{"formula": "4H-silicon carbide", "case": "B(Si)–Mg(Si), 4H polytype, charge 0, spin 3/2, on the quasi-cubic site of Si and the quasi-cubic site of Si, about C1 symmetry, nucleus: C with 3 Si at 1.85 to 1.87 Å and 1 Mg at 2.12 Å, 3.52 Å from the atom with the most spin, mean of 2 alike", "xc": "r2SCAN on HSE06 geometries", "remark": "the ground state is unsure", "net spin on the atom (in its Voronoi cell) [electrons]": 0.407}
{"formula": "hafnium oxide", "sg": "Pca2_1, No. 29", "case": "Sr(Hf)–Ta(Hf), charge 0, spin 1/2, about C1 symmetry, nucleus: Sr with 8 O at 2.31 to 3.05 Å, part of the defect, 2.32 Å from the atom with the most spin", "xc": "r2SCAN on HSE06 geometries", "remark": "this charge is never the stable one; the electron may be partly the host's own", "net spin on the atom (in its Voronoi cell) [electrons]": 0.021}
{"formula": "ordered Hf0.5Zr0.5O2", "sg": "Pc, No. 7", "case": "F(O)–La(Hf), polar orthorhombic phase, Hf and Zr in alternate (001) planes, charge -1, spin 1/2, on the O site with 1 Hf and 2 Zr at a mean 2.11 Å, about C1 symmetry, nucleus: Hf with 7 O at 2.05 to 2.23 Å, 3.38 Å from the atom with the most spin", "xc": "HSE06", "net spin on the atom (in its Voronoi cell) [electrons]": 0.016, "net s spin on the atom (in its PAW sphere) [electrons]": 0.001, "net d spin on the atom (in its PAW sphere) [electrons]": 0.015}